compound	space group	case	functional	remark	isotropic hyperfine coupling constant of ¹⁷⁷Hf [MHz]	¹⁷⁷Hf dipolar HFC A<sub>dip</sub> (A∥ = A<sub>iso</sub> + 2A_dip) [MHz]
monoclinic hafnium dioxide	P2<sub>1</sub>/c	defect pair of an O vacancy defect and a Zr-for-Hf substitution, charge +1, spin 1/2, on the O site with 3 Hf at a mean 2.08 Å, about C1 symmetry, nucleus: Hf with 7 O at 2.05 to 2.25 Å, 3.4 Å from the atom with the most spin	HSE06 hybrid DFT	the isotropic part lacks core polarization	14.0	0.39